First-principles data

[a collision-limit estimate on ωB97M(2)//PBE0-D3(BJ)] gas-phase reaction HfCl3(StBu) → HfCl3 + StBu (remark: not checked against measurements): common logarithm of an upper bound on the high-pressure-limit rate constant in s⁻¹ at 200 °C = -23.1, common logarithm of an upper bound on the high-pressure-limit rate constant in s⁻¹ at 300 °C = -15.7, common logarithm of an upper bound on the high-pressure-limit rate constant in s⁻¹ at 400 °C = -10.5
[r2SCAN] hafnium dioxide (HfO₂) in Pca2₁, no. 29, Hᵢ center, in the lowest-energy configuration along its migration path (remark: a rival form or path lies close; not checked against measurements): lowest principal value of the force dipole tensor at defect charge q = +1, Fermi level at the top of the valence band (positive when it dilates the crystal) = -1.9 eV, intermediate principal value of the elastic dipole tensor (positive = expansive) for charge state +1, Fermi level at the VBM = 3.4 eV, P_max(q = +1, E_F = E_VBM), largest eigenvalue of the elastic dipole tensor (positive = expansion) = 5.1 eV
[r2SCAN] silicon dangling bond back-bonded to three nitrogen atoms near the interface of Si₃N₄ on polar Al₀.₂₅Ga₀.₇₅N faces, 1.0 Å into the amorphous Si3N4 from interface 2, the N face, (000-1), of Al0.25Ga0.75N against Si3N4, total charge +1, reaction: Si-H + H on an anion → bare Si + H2 (remark: one path at one site in one model; the end is hardly a minimum; only H's modes are counted, with one too many at the saddle; not checked against measurements): ZPE(TS) − ZPE(initial state), H isotope = -0.133 eV, zero-point energy contribution to the forward reaction barrier for deuterium = -0.094 eV, zero-point vibrational energy correction to the reverse activation barrier, ordinary hydrogen (¹H) = 0.049 eV, ZPE correction to the reverse activation energy (D) = 0.034 eV, reaction ZPE change, products minus reactants, with ¹H = -0.182 eV, ZPE correction to the reaction energy (D) = -0.129 eV
[r2SCAN] diamond-cubic Ge in Fd-3m, Al on Ge's site next to P on Ge's site, at the measured lattice, charge 0, atom: Al with 1 P at 2.41 Å and 3 Ge at 2.45 to 2.46 Å, part of the defect: ground-state partial charge on aluminum from Bader analysis = 1.88 e
[LDA] wurtzite ZnO co-doped with Li (25% of cation sites) and In (25% of cation sites), unstressed, disorder represented by a single Zn₂₄Li₁₂In₁₂O₄₈ quasirandom cell (remark: not checked against measurements): a-axis length = 3.274 angstrom, cell parameter c = 5.052 angstrom
[r²SCAN+rVV10] monoclinic (P21/c) ZrO2 with Ge on 6.25% of the cation sites, clamped to the polar phase's (001) plane at -1% biaxial strain, in its own lowest orientation, one quasi-random Zr30Ge2O64 cell (remark: not checked against measurements): mean static relative permittivity at constant strain = 19.6, out-of-plane static dielectric constant (constant strain, long axis parallel to the film normal, twofold axis perpendicular to it) = 16.4, ε_∞ (mean) = 4.89, lowest eigenvalue of the clamped static dielectric tensor = 16.3, middle principal static relative permittivity at fixed strain = 21.0, largest principal low-frequency dielectric constant, clamped (fixed strain) = 21.5
[a collision-limit estimate on PBE0-D3(BJ)] gas-phase reaction Si(NH2)(NMe2)3 → Si(NMe2)3 + NH2 (remark: not checked against measurements): common logarithm of an upper bound on the high-pressure-limit rate constant in s⁻¹ at 200 °C = -29.9, common logarithm of an upper bound on the high-pressure-limit rate constant in s⁻¹ at 300 °C = -21.4, common logarithm of an upper bound on the high-pressure-limit rate constant in s⁻¹ at 400 °C = -15.4
[r2SCAN] amorphous In-Zn oxide (In:Zn = 5:1), O atom (bonded to 4 In at 2.09 to 2.39 Å), defect-free, quenched sample 2 (remark: such values missed their lab check; a learned potential made the glass): C_Q (e²qQ/h) of ¹⁷O = -1.05 MHz, asymmetry parameter of the nuclear quadrupole interaction = 0.31